| Formula | System | Method | Remark | Bond length S-O [Å] | Bond length S-Cl [Å] | Bond length S-O (to the surface) [Å] | Height above the adsorbate-free surface's top heavy atom [Å] |
|---|---|---|---|---|---|---|---|
| clean m-HfO2(-111) | S atom (in ClOS; bonded to O and Cl, and to O of the surface) of reacted SOCl2 (split into ClOS (on Hf and O) and Cl (on Hf)), surface coverage 0.76 nm⁻² | r2SCAN+rVV10 | other products may be lower | 1.46 | 2.40 | 1.53 | 1.4 |